Q: What does DFT (r2SCAN) give for AgRh5Se8 (I-4m2)?
A: The N(E) within ~0.4 eV of EF is 0.520 states/eV per atom.

Q: What does N12 give for a neutral bismuth vacancy (V_Bi) in Ti4C3Bi (#166) (32-atom supercell) (remark: doubtful: the average over energy may be far from the value at the Fermi level itself, and can even change the other way)?
A: The N(E) within ~0.4 eV of EF is 0.577 states/eV per atom.

Task: estimate the hybrid DFT (HSE06) result for a substitutional vanadium impurity at the titanium site (site 2 of 3) in PdTi5 (#65) (on 1 of 20 sublattice sites).
Answer: N(E) within ~0.4 eV of EF 0.802 states/eV per atom

Q: What does DFT-PBEsol give for a neutral nickel-on-yttrium antisite defect (Ni_Y) in GaNi2Y (#194) (32-atom cell, μi = μi(pure element))?
A: The formation energy E_f is 3.19 eV.

Q: What does r2SCAN+rVV10 give for the (11-20) surface of RbCdIrCl6 (P312) (13.0 Å film)?
A: The surface energy σ is 0.48 J m-2.

Task: estimate the DFT (r2SCAN) result for In2Mg2Co (#123).
Answer: mean atomic volume 22.8 Å^3/atom

Task: estimate the hybrid DFT (HSE06) result for Zr2MgAs2 (#127) (remark: doubtful: it includes the strain energy of another functional's geometry).
Answer: formation energy per atom -1.00 eV atom⁻¹

Q: What does DFT (r2SCAN) give for a neutral silicon-on-hafnium antisite defect (Si_Hf) in Ta2HfSi2 (#127) (40-atom cell, μi = μi(pure element))?
A: The formation energy E_f is 3.27 eV.